Simulation summary

crystal	space group	case	theory	remark	result
amorphous Si3N4 surface with 4.3 NH2 nm⁻² and 4.3 NH nm⁻²	-	MoO2Cl2 adsorbed on a full inhibitor layer of HCOOH (bound by HCOOH + NH2* → CHO2* + NH3; 4.3 per nm²), less one molecule per cell,, 1.16 nm² cell	optB88-vdW//r²SCAN+rVV10	not checked against measurements; one patch of a glass that a learned potential made; the slab has a lower form	molecular ΔE_ads (negative for binding) -1.09 eV
bare monoclinic HfO2(-111)	-	one impact of a neutral 25 eV H atom, incident along the normal, on a line that passes 0.80 Å from O 1.2 Å below the top and 1.59 Å from Hf 1.2 Å below the top, slab at 0 K, depths below the host's highest atom, negative above it	r²SCAN molecular dynamics	one trajectory, not a mean	potential energy change ΔV at 31.6 fs along the trajectory 0.77 eV; potential energy change ΔV at 71.7 fs along the trajectory 0.42 eV
zinc-blende SiGe	F-43m	an ordered alloy	DFT-r2SCAN	-	top of the phonon bands (216-site supercell) 416 cm-1
solution-phase reaction Si(OH)3(NHCH3) + H3PO4 → CH3(NH2) + Si(OH)3(OP(O)(OH)2) with water as the solvent	-	undissociated molecules at 1 mol/L in pure water, no explicit solvent	PBE0-D3(BJ)/SMD//B3LYP-D4	checked against only a few measurements	ΔrG(25 °C) -42.0 kJ mol⁻¹
amorphous In-Ga-Zn oxide (In:Ga:Zn = 1:2:1)	-	Ga atom (bonded to 5 O at 1.83 to 2.08 Å), defect-free, quenched sample 1	LAK on r²SCAN geometries	such values missed their lab check; a learned potential made the glass	nuclear quadrupole coupling constant C_Q of ⁷¹Ga -17.9 MHz
isolated neutral I–Os atom pair	-	lowest electronic state found, relative to the separate atoms	scalar-relativistic Hartree-Fock	not checked against measurements	E_int at R = 0.4 Å 8623.9 eV; E_int at R = 0.45 Å 5991.2 eV; E_int at R = 0.5 Å 4309.4 eV; E_int at R = 0.6 Å 2396.5 eV; E_int at R = 0.7 Å 1386.6 eV; E_int at R = 0.8 Å 826.9 eV
amorphous InGaZnO4 of low density (5.24 g/cm³)	-	O atom (bonded to 2 Ga and 1 Zn; 3.95 Å from the defect) at interstitial H (charge +1; as a hydroxyl; nearest metals In at 2.6 Å, Zn at 2.6 Å, Ga at 2.7 Å, In at 2.8 Å and Zn at 2.8 Å)	HSE06 on r²SCAN geometries	such values missed their lab check; a learned potential made the glass	electric quadrupole coupling constant C_Q of the O-17 nucleus 5.63 MHz
Ta in place of one Ti atom 1.3 Å below the Al-terminated γ-TiAl(110) surface	-	indices of the four-atom cell	rev-vdW-DF2	-	z(Ta) − z(top atoms of clean surface) -1.33 Å; shift of Ta from its lattice site 0.02 Å; r(Ta–nearest Al) 2.81 Å; r(Ta–nearest Ti) 2.81 Å; q_Bader(Ta) -0.68 e; largest shift in a host atom's position 0.02 Å
bare AlN(10-10)	-	etch step *AlCl2 + Cl2(g) → *AlCl2-Cl + Cl (on 1 Al and 1 N) (Cl2 splitting its Cl-Cl bond; once the site has reacted with 2 Cl2), 0.93 nm² cell	ωB97M-V//r²SCAN+rVV10	not checked against measurements	E_ads before reaction (negative = bound) -0.61 eV
the gas-phase dissociative electron attachment e⁻ + TaF → Ta⁻ + F	-	-	B2GP-PLYP-D3(BJ)//ωB97X-D3(BJ)	not checked against measurements; includes a large, rough spin-orbit shift; spin-contaminated; an atom's spin-orbit lowering may be too small	thermodynamic threshold energy at 0 K 6.08 eV
gaseous SCl2	-	name: sulfur dichloride	binary-encounter-Bethe (BEB) theory on Hartree-Fock orbitals with an ωB97M-V threshold	not checked against measurements	position of the maximum in the electron ionisation cross-section 69 eV
isolated neutral O–Ir atom pair	-	lowest electronic state found, classical scattering by the repulsive part of the potential, Ir striking O at rest, by laboratory energy	scalar-relativistic r²SCAN	not checked against measurements	Sn at 1301 eV 509 eV Å²; Sn at 3904 eV 971 eV Å²; Sn at 13014 eV 1740 eV Å²; Sn at 39043 eV 2550 eV Å²
surface dissociation AlH3(N(CH3)3)* → AlH3* + N(CH3)3* on Al3Sc(111) with Al/Sc termination	-	-	RPBE//rev-vdW-DF2	it probably has a faster way to split	activation energy from the adsorbed reactant 0.52 eV; apparent activation energy relative to the gas-phase reactant -0.18 eV
one Mg atom on free-standing graphene with a divacancy whose 4 rim atoms are replaced by N and O in turn	-	-	r²SCAN+rVV10	not checked against measurements; the atom falls into the opening, which then holds it; leaving the opening costs more	permeation barrier across the sheet, referenced to the landing site 0.00 eV
dissociation of NH2* into NH* and H* on N-terminated ε-TaN(10-11)	-	-	r²SCAN+rVV10//rev-vdW-DF2	not checked against measurements	reaction energy for separately adsorbed reactants and products -0.66 eV
model structure 2 for the SiO2-on-Si(001) system	-	Si dangling bond (backed by three O) (charge 0; spin moment 1 μB; 2.6 Å into the amorphous SiO2 from the interface; nearest its centre are Si at 0.0 Å, O at 1.6 Å and O at 1.6 Å) in a stack	PBEsol on HSE06 geometries	atoms' shifts narrowly missed their lab check; one small model of the interface	defect-induced initial-state Si 2p core-level shift for one atom 0.0 Å from the defect center 0.28 eV; defect-induced initial-state O 1s binding-energy shift averaged over 3 atoms 1.6 Å from the defect center 0.10 eV; defect-induced initial-state Si 2p binding-energy shift averaged over 2 atoms 3.0 Å from the defect center 0.02 eV; defect-induced initial-state Si 2p core-level shift for one atom 3.1 Å from the defect center 0.03 eV; defect-induced initial-state O 1s core-level shift for one atom 3.3 Å from the defect center 0.01 eV; defect-induced initial-state O 1s core-level shift for one atom 3.5 Å from the defect center 0.01 eV